DFT results

crystal, symmetry, case, method, result, experiment
orthorhombic LaNiHgSi, Cmmm, +1% biaxial strain in the (001) plane, PBE, a-axis lattice constant 4.279 angstrom; cell length b 18.02 angstrom; length of lattice vector c 4.369 angstrom; volumetric mass density 8.406 g/cm³; avg. NN distance rNN 2.607 angstrom; minimum distance from Si to its nearest neighbors 2.244 angstrom, -
rhombohedral In3BAs4, R3m, -, PBE, average volume per atom 26.0 A^3/atom, -
trigonal Sn2GeSi, P3m1, at 4.5 GPa, PBE, a-axis lattice constant 4.217 angstrom; length of lattice vector c 6.944 angstrom; volumetric mass density 5.250 g/cm³; avg. NN distance rNN 2.581 angstrom; minimum distance from Ge to its nearest neighbors 2.599 angstrom; distance from germanium to the furthest atom in its first coordination sphere 2.620 angstrom, -
wurtzite MgTe, -, at 3 GPa, GW (G0W0 from LDA), calculated minimum direct energy gap 3.799 eV, "MgTe (β, wurtzite, P63mc) at ambient pressure: band gap 3.49 eV (direct)"